DFT results

crystal, space group, system, experiment, functional, remark, average electron effective mass [m_0]
rhombohedral Bi2Te3, R-3m, -, "electron mass 0.58 m_e (tetradymite, density-of-states)", HLE17, -, 0.15
SrWO4, P2/c, +3% [001] uniaxial strain, -, r2SCAN meta-GGA, doubtful, 2.72
C14H8S2, P21/c, -, -, HSE06+D3(BJ), -, 2.11
Ca2ScAgS4, P2/m, +1.2% uniaxial strain along [100], -, GLLB-SC, doubtful, 0.64
CsKNaYCl6, F-43m, -, -, DFT (PBEsol), -, 0.90
Pb5GeO8, P-1, biaxially strained by +2% in the (001) plane, -, vdW-DF-cx, -, 1.37
Sc2CF2, R-3m, strained +1.5% in shear between [11-20] and [0001], -, r2SCAN+D3(BJ), doubtful, 0.68
LiAgIn2Se4, I-4, "+2% biaxial strain in the (100) plane, other dimensions held", -, AM05, -, 0.13
Sr3ZnS4, P4/mmm, -, -, DFT (PBEsol), -, 0.25
AgAlGeO4, I-4, biaxially strained by -1.2% in the (001) plane, -, SCAN, -, 0.56
CdCoSe2, P-4m2, -, -, HSE06 hybrid DFT, not the ground state, 0.80
Cu2TiSe2Te, Imm2, biaxially strained by +3% in the (001) plane, -, r2SCAN meta-GGA, doubtful, 2.42